monoclinic Ta2Mo2C3 (space group C2/m)
functional: r²SCAN
√⟨u²⟩ per Cartesian component for Ta at 0 K: 0.027 angstrom
√⟨u²⟩ per Cartesian component for Mo at 0 K: 0.032 angstrom
√⟨u²⟩ per Cartesian component for C at 0 K: 0.049 angstrom

orthorhombic Sr3AcMn2O8 (space group Amm2)
functional: r2SCAN+U
√⟨u²⟩ per Cartesian component for Sr at 0 K: 0.039 angstrom
√⟨u²⟩ per Cartesian component for Mn at 0 K: 0.035 angstrom
√⟨u²⟩ per Cartesian component for Ac at 0 K: 0.028 angstrom
√⟨u²⟩ per Cartesian component for O at 0 K: 0.059 angstrom

orthorhombic MnSbO4 (space group Cmmm)
functional: r2SCAN+U
√⟨u²⟩ per Cartesian component for Mn at 0 K: 0.038 angstrom
√⟨u²⟩ per Cartesian component for Sb at 0 K: 0.029 angstrom
√⟨u²⟩ per Cartesian component for O at 0 K: 0.054 angstrom

rhombohedral ZnGaPS (space group R3m)
functional: r²SCAN
√⟨u²⟩ per Cartesian component for Zn at 0 K: 0.047 angstrom
√⟨u²⟩ per Cartesian component for Ga at 0 K: 0.042 angstrom
√⟨u²⟩ per Cartesian component for P at 0 K: 0.047 angstrom
√⟨u²⟩ per Cartesian component for S at 0 K: 0.049 angstrom

cubic ordered Mg0.25Cd0.75Se (space group P-43m)
functional: r2SCAN+rVV10
√⟨u²⟩ per Cartesian component for Mg at 0 K: 0.062 angstrom
√⟨u²⟩ per Cartesian component for Cd at 0 K: 0.048 angstrom
√⟨u²⟩ per Cartesian component for Se at 0 K: 0.046 angstrom

monoclinic copper(II) tetrachloroaluminate (CuAl2Cl8) (space group P21/c)
functional: r2SCAN+rVV10
√⟨u²⟩ per Cartesian component for Cu at 0 K: 0.057 angstrom
√⟨u²⟩ per Cartesian component for Al at 0 K: 0.060 angstrom
√⟨u²⟩ per Cartesian component for Cl at 0 K: 0.068 angstrom

rhombohedral Mg2NiWO6 (space group R3)
functional: r2SCAN+U
√⟨u²⟩ per Cartesian component for Mg at 0 K: 0.050 angstrom
√⟨u²⟩ per Cartesian component for Ni at 0 K: 0.039 angstrom
√⟨u²⟩ per Cartesian component for W at 0 K: 0.026 angstrom
√⟨u²⟩ per Cartesian component for O at 0 K: 0.053 angstrom

cubic TiFeRuGe (space group F-43m)
functional: r²SCAN
√⟨u²⟩ per Cartesian component for Ti at 0 K: 0.038 angstrom
√⟨u²⟩ per Cartesian component for Fe at 0 K: 0.037 angstrom
√⟨u²⟩ per Cartesian component for Ru at 0 K: 0.030 angstrom
√⟨u²⟩ per Cartesian component for Ge at 0 K: 0.036 angstrom

monoclinic YVF5 (space group C2/c)
functional: r2SCAN+U
√⟨u²⟩ per Cartesian component for Y at 0 K: 0.036 angstrom
√⟨u²⟩ per Cartesian component for V at 0 K: 0.041 angstrom
√⟨u²⟩ per Cartesian component for F at 0 K: 0.070 angstrom

orthorhombic chromium antimony triselenide (CrSbSe3) (space group Pnma)
functional: r2SCAN+rVV10
√⟨u²⟩ per Cartesian component for Cr at 0 K: 0.043 angstrom
√⟨u²⟩ per Cartesian component for Sb at 0 K: 0.044 angstrom
√⟨u²⟩ per Cartesian component for Se at 0 K: 0.042 angstrom

Ga7AlAs8 (space group F-43m)
functional: r²SCAN
√⟨u²⟩ per Cartesian component for Ga at 0 K: 0.043 angstrom
√⟨u²⟩ per Cartesian component for Al at 0 K: 0.051 angstrom
√⟨u²⟩ per Cartesian component for As at 0 K: 0.040 angstrom

tetragonal La2MgNi2 (space group P4/mbm)
functional: r²SCAN
√⟨u²⟩ per Cartesian component for La at 0 K: 0.041 angstrom
√⟨u²⟩ per Cartesian component for Mg at 0 K: 0.065 angstrom
√⟨u²⟩ per Cartesian component for Ni at 0 K: 0.060 angstrom

monoclinic AgAuS4 (space group P2/c)
functional: r²SCAN
√⟨u²⟩ per Cartesian component for Ag at 0 K: 0.052 angstrom
√⟨u²⟩ per Cartesian component for Au at 0 K: 0.035 angstrom
√⟨u²⟩ per Cartesian component for S at 0 K: 0.053 angstrom

NiPO4 (space group Pnma)
functional: r2SCAN+U
√⟨u²⟩ per Cartesian component for Ni at 0 K: 0.038 angstrom
√⟨u²⟩ per Cartesian component for P at 0 K: 0.040 angstrom
√⟨u²⟩ per Cartesian component for O at 0 K: 0.056 angstrom

Ca5N2S2 (space group C2/m)
functional: r²SCAN
√⟨u²⟩ per Cartesian component for Ca at 0 K: 0.051 angstrom
√⟨u²⟩ per Cartesian component for N at 0 K: 0.062 angstrom
√⟨u²⟩ per Cartesian component for S at 0 K: 0.053 angstrom

tetragonal Sr4BiNTe (space group I4mm)
functional: r2SCAN+rVV10
√⟨u²⟩ per Cartesian component for Sr at 0 K: 0.046 angstrom
√⟨u²⟩ per Cartesian component for Bi at 0 K: 0.036 angstrom
√⟨u²⟩ per Cartesian component for N at 0 K: 0.063 angstrom
√⟨u²⟩ per Cartesian component for Te at 0 K: 0.042 angstrom

Bi(SeO3)Cl (space group Pnma)
functional: r²SCAN
√⟨u²⟩ per Cartesian component for Bi at 0 K: 0.035 angstrom
√⟨u²⟩ per Cartesian component for Se at 0 K: 0.042 angstrom
√⟨u²⟩ per Cartesian component for Cl at 0 K: 0.068 angstrom
√⟨u²⟩ per Cartesian component for O at 0 K: 0.064 angstrom

trigonal NiTi3S6 (space group P-31c)
functional: r²SCAN
√⟨u²⟩ per Cartesian component for Ni at 0 K: 0.048 angstrom
√⟨u²⟩ per Cartesian component for Ti at 0 K: 0.046 angstrom
√⟨u²⟩ per Cartesian component for S at 0 K: 0.047 angstrom

monoclinic K2Mg(SO4)2·6H2O (space group P21/c)
functional: r²SCAN
√⟨u²⟩ per Cartesian component for K at 0 K: 0.069 angstrom
√⟨u²⟩ per Cartesian component for Mg at 0 K: 0.058 angstrom
√⟨u²⟩ per Cartesian component for H at 0 K: 0.136 angstrom
√⟨u²⟩ per Cartesian component for S at 0 K: 0.050 angstrom
√⟨u²⟩ per Cartesian component for O at 0 K: 0.073 angstrom

hexagonal Na3Ca3InP4 (space group P63mc)
functional: r²SCAN
√⟨u²⟩ per Cartesian component for Na at 0 K: 0.078 angstrom
√⟨u²⟩ per Cartesian component for Ca at 0 K: 0.058 angstrom
√⟨u²⟩ per Cartesian component for In at 0 K: 0.039 angstrom
√⟨u²⟩ per Cartesian component for P at 0 K: 0.057 angstrom

monoclinic niobium triselenide (NbSe3) (space group P21/m)
functional: r2SCAN+rVV10
√⟨u²⟩ per Cartesian component for Nb at 0 K: 0.035 angstrom
√⟨u²⟩ per Cartesian component for Se at 0 K: 0.040 angstrom

rhombohedral ordered MgTe0.25Se0.75 (space group R3m)
functional: r2SCAN+rVV10
√⟨u²⟩ per Cartesian component for Mg at 0 K: 0.061 angstrom
√⟨u²⟩ per Cartesian component for Te at 0 K: 0.044 angstrom
√⟨u²⟩ per Cartesian component for Se at 0 K: 0.047 angstrom

cubic TiMnCoSi (space group F-43m)
functional: r²SCAN
√⟨u²⟩ per Cartesian component for Ti at 0 K: 0.037 angstrom
√⟨u²⟩ per Cartesian component for Mn at 0 K: 0.035 angstrom
√⟨u²⟩ per Cartesian component for Co at 0 K: 0.036 angstrom
√⟨u²⟩ per Cartesian component for Si at 0 K: 0.044 angstrom

hexagonal HoPt2In (space group P63/mmc)
functional: r²SCAN
√⟨u²⟩ per Cartesian component for Ho at 0 K: 0.033 angstrom
√⟨u²⟩ per Cartesian component for Pt at 0 K: 0.033 angstrom
√⟨u²⟩ per Cartesian component for In at 0 K: 0.037 angstrom

monoclinic CsNa2Cl3·2H2O (space group C2/c)
functional: r²SCAN
√⟨u²⟩ per Cartesian component for Cs at 0 K: 0.053 angstrom
√⟨u²⟩ per Cartesian component for Na at 0 K: 0.074 angstrom
√⟨u²⟩ per Cartesian component for O at 0 K: 0.080 angstrom
√⟨u²⟩ per Cartesian component for H at 0 K: 0.149 angstrom
√⟨u²⟩ per Cartesian component for Cl at 0 K: 0.067 angstrom

Ca3MgSn2 (space group Ibam)
functional: r²SCAN
√⟨u²⟩ per Cartesian component for Ca at 0 K: 0.058 angstrom
√⟨u²⟩ per Cartesian component for Mg at 0 K: 0.064 angstrom
√⟨u²⟩ per Cartesian component for Sn at 0 K: 0.042 angstrom

orthorhombic yttrium orthoaluminate (YAlO3) (space group Pnma)
functional: r²SCAN
√⟨u²⟩ per Cartesian component for Y at 0 K: 0.034 angstrom
√⟨u²⟩ per Cartesian component for Al at 0 K: 0.041 angstrom
√⟨u²⟩ per Cartesian component for O at 0 K: 0.051 angstrom

Tm2O2(CN2) (space group P-3m1)
functional: r²SCAN
√⟨u²⟩ per Cartesian component for Tm at 0 K: 0.029 angstrom
√⟨u²⟩ per Cartesian component for C at 0 K: 0.056 angstrom
√⟨u²⟩ per Cartesian component for O at 0 K: 0.051 angstrom
√⟨u²⟩ per Cartesian component for N at 0 K: 0.063 angstrom

otavite (CdCO3) (space group R-3c)
functional: r²SCAN
√⟨u²⟩ per Cartesian component for Cd at 0 K: 0.039 angstrom
√⟨u²⟩ per Cartesian component for C at 0 K: 0.052 angstrom
√⟨u²⟩ per Cartesian component for O at 0 K: 0.062 angstrom

Gd2W2O9 (space group P21/c)
functional: r²SCAN
√⟨u²⟩ per Cartesian component for Gd at 0 K: 0.032 angstrom
√⟨u²⟩ per Cartesian component for W at 0 K: 0.027 angstrom
√⟨u²⟩ per Cartesian component for O at 0 K: 0.055 angstrom

orthorhombic SrGa2Se2S2 (space group Cccm)
functional: r2SCAN+rVV10
√⟨u²⟩ per Cartesian component for Sr at 0 K: 0.047 angstrom
√⟨u²⟩ per Cartesian component for Ga at 0 K: 0.044 angstrom
√⟨u²⟩ per Cartesian component for Se at 0 K: 0.044 angstrom
√⟨u²⟩ per Cartesian component for S at 0 K: 0.053 angstrom

Li4Be3(PO4)3Br sodalite
functional: r²SCAN
√⟨u²⟩ per Cartesian component for Li at 0 K: 0.085 angstrom
√⟨u²⟩ per Cartesian component for Be at 0 K: 0.059 angstrom
√⟨u²⟩ per Cartesian component for P at 0 K: 0.039 angstrom
√⟨u²⟩ per Cartesian component for O at 0 K: 0.055 angstrom
√⟨u²⟩ per Cartesian component for Br at 0 K: 0.052 angstrom